At the BLYP level, TaNi2Si2 (I4/mmm) shows a formation energy from the elements of -0.30 eV per atom.
According to MS-PBEl, AsLaTi (P4/nmm) has a formation energy from the elements of -0.99 eV per atom.
According to DFT (LDA), As$_2$In$_5$N$_2$P (R3m) (remark: doubtful: it includes the strain energy of another functional's geometry) has a formation energy from the elements of -0.01 eV per atom.
According to DFT (PBEsol), CdLi$_2$S$_3$SeSn (Cm) has a formation energy from the elements of -0.84 eV per atom.
At the DFT (LDA) level, Al$_4$S$_4$SeTe (Cm) shows a formation energy from the elements of -0.94 eV per atom.
At the mBEEF level, lithium aluminum disulfide (LiAlS$_2$) (P6$_3$/mmc) shows a formation energy from the elements of -1.21 eV per atom.
According to r2SCAN+SOC, As$_4$B$_4$InN (R3m) has a formation energy from the elements of -0.13 eV per atom.
According to hybrid DFT (HSE06), CsLiS$_2$ (Imm2) has a formation energy from the elements of -0.92 eV per atom.
According to DFT (PBEsol), Ga4Al3Sb7 (R3m) has a formation energy from the elements of -0.12 eV per atom.
According to rVV10, Br$_4$ClIZr$_2$ (Pm) has a formation energy from the elements of -1.65 eV per atom.
According to PBEsol+D3(BJ), As$_4$Mg$_2$SiSn (I$\bar{4}$) has a formation energy from the elements of -0.24 eV per atom.
At the DFT (PBEsol) level, Ca$_2$OS$_5$ (C2) shows a formation energy from the elements of -1.04 eV per atom.
According to optB88-vdW, CSbTa$_2$ (P6$_3$/mmc) has a formation energy from the elements of -0.30 eV per atom.
According to DFT (r2SCAN), Al$_2$Bi$_3$Ga$_2$P (P3m1) has a formation energy from the elements of -0.09 eV per atom.
At the DFT (LDA) level, C$_3$Sc$_2$Zr$_4$ (C2/m) shows a formation energy from the elements of -0.62 eV per atom.
At the AM05 level, La$_4$Na$_2$OS$_{11}$Ta$_2$ (P1) (remark: doubtful: it includes the strain energy of another functional's geometry) shows a formation energy from the elements of -1.74 eV per atom.